Calculated properties

We ran ωB97X-D3(BJ) on gaseous GaH2(OiPr) (name: dihydrido(isopropoxo)gallium) and found that its center-to-ligand Ga-H separation is 1.564 angstrom, its Ga–O distance is 1.781 angstrom, its angle H-Ga-H is 129 degrees, its θ_min(H–Ga–O) is 115 degrees and its largest H–Ga–O bond angle is 116 degrees.

We ran HSE06 (partly with r2SCAN force constants) + T-matrix and Boltzmann transport on a B interstitial defect (B_i) in beta-silicon nitride (charge state +1, free-carrier scattering neglected, defect concentration 1 × 10²⁰ cm⁻³) (remark: the same calculation in r2SCAN missed its lab check on dopants that give free carriers; the defect's scattering is probably a little low; this method makes the pure crystal's conductivity far too high) and found that its in-plane (⊥ c) lattice thermal conductivity at room temperature is 80.7 W/m·K and its κ_ph(300 K) along c is 166 W/m·K.

When TiCl4 adsorbed on a full inhibitor layer of (dimethylamino)trimethylsilane (bound by SiMe3(NMe2) → SiC5H14N* + ½ H2; 1.9 per nm²), less one molecule per cell, on Ru(0001) (clean surface) (surface cell area 1.57 nm²) is calculated with transition-state theory on rev-vdW-DF2//r2SCAN+rVV10 (remark: not checked against measurements; with estimated vibrations), the Arrhenius activation energy for molecular desorption (250 °C) is 3.07 eV, the common logarithm of k_des in s⁻¹ for the molecularly adsorbed species leaving intact at 150 °C is -19.0, the common logarithm of k_des in s⁻¹ for the molecularly adsorbed species leaving intact at 250 °C is -12.0 and the common logarithm of k_des in s⁻¹ for the molecularly adsorbed species leaving intact at 350 °C is -7.3.

We ran r2SCAN meta-GGA on the (-111) twin boundary of monoclinic ZrO2 (remark: may depend on the cell's size) and found that its site-to-nucleus distance of the largest interstitial site is 2.10 angstrom.

When the reaction Ga(CH3)3(g) → Ga(CH3)2* + CH3* (dissociative adsorption) at two bonded surface atoms (bare Si and bare Si) on H-covered Si(110) surface, apart from the reacting sites (1.25 nm² supercell) is calculated with r2SCAN+rVV10, the zero-point correction to E_ads before reaction is 0.01 eV and the zero-point correction to ΔE_rxn, from the separated reactants to the product is 0.06 eV.

We ran DD-r2SCAN on F on O's site next to a vacancy of O in HfSiO4 [I41/amd] (in its lowest form at each charge) (remark: not checked against measurements) and found that its min eig(P_ij), elastic dipole tensor, q = -1, E_F − E_VBM = 0 (positive for expansion) is -6.3 eV, its second-largest principal value of the elastic dipole tensor P_ij at q = -1 with the Fermi level at the valence band edge (positive sign for expansion) is -1.7 eV and its largest principal value of the elastic dipole tensor in charge state -1 with the Fermi level at the VBM (positive for lattice expansion) is 4.3 eV.

We ran transition-state theory on optB88-vdW//r2SCAN+rVV10 on the reaction SiMe3(NMe2) → SiMe3* + NMe2* (SiMe3(NMe2) = (dimethylamino)trimethylsilane) on amorphous WO3 with an OH density of 4.1 nm⁻², as a model of native W oxide (supercell area 1.46 nm², p_gas = 10 Pa) (remark: r2SCAN+rVV10 missed its lab check on sticking probabilities; one patch of a glass that a learned potential made; with estimated vibrations) and found that its log10 of the rate constant from the adsorbed state in s⁻¹ at 250 °C is 4.8.

When atomic Ru adsorbed on Ru/Si-terminated CsCl-type RuSi(110) is calculated with RPBE//rev-vdW-DF2 (remark: the same calculation in rev-vdW-DF2 missed its lab check), the formation energy with solid elemental Ru as reference is 1.63 eV.